DFT results

* Cs2GeSe3 [C2/m]: r2SCAN+rVV10, without spin-orbit coupling, averaged at 300 K, over all directions mean hole effective mass m$_{h}$* 2.11 m0
* Sn(SO$_{4}$)F$_{2}$ [P2$_{1}$/c]: r2SCAN+rVV10, averaged at 300 K mean hole effective mass m$_{h}$* 4.02 m0
* Al$_{2}$Se$_{3}$ [Cc]: r2SCAN, without spin-orbit coupling, averaged at 300 K, over all directions mean hole effective mass m$_{h}$* 1.41 m0
* MgAlSbTe [Pmn2$_{1}$]: r2SCAN+rVV10, averaged at 300 K, over all directions mean hole effective mass m$_{h}$* 0.39 m0